Simulation summary

According to r²SCANh, monoclinic RbKI₂O₆ in Pm has a calculated energy band gap of 3.61 eV. At the HSE06 level, trigonal Lu₃K₃SeS₅ in P31m shows a calculated energy band gap of 3.35 eV. At the HISS level, orthorhombic NbTaP₂O₁₀ in Amm2 shows a calculated energy band gap of 5.43 eV. At the HSE06 level, tetragonal In₄PAsSb₂ in P4̄m2 shows a calculated energy band gap of 0.26 eV.